Calculated properties

amorphous-phase InGaZnO4, O atom (neighbours Ga at 1.83 Å (which has 4 O), In at 2.07 Å (6 O), In at 2.13 Å (6 O)), sample from quench run 8, no defects, structurally rearranged to lower energy, line broadening of 1 eV, absolute energy scale set by the measured peak of ZnO | LAK with a full core hole on r2SCAN geometries (remark: such values missed their lab check; a learned potential made the glass) | rising-edge energy at 0.25 Mb in the O K-edge absorption spectrum 531.65 eV | centroid energy of the O K-edge absorption spectrum between 528 and 548 eV 538.56 eV | O K-edge XAS peak position (1st of 3 peaks) 532.9 eV | position of the 2nd of 3 oxygen K-edge absorption peaks 534.9 eV | E_peak (O K-edge absorption, peak 3 of 3) 538.6 eV